- Zn<sub>2</sub>SnF<sub>6</sub> in P-31m: r2SCAN incompressibility 77 GPa